| formula | space group | theory | ρλ figure of merit along the worst transport axis [×10⁻¹⁶ Ω m²] |
|---|---|---|---|
| Zr2MnNi3 | P63/mmc | DFT-r2SCAN | 23.1 |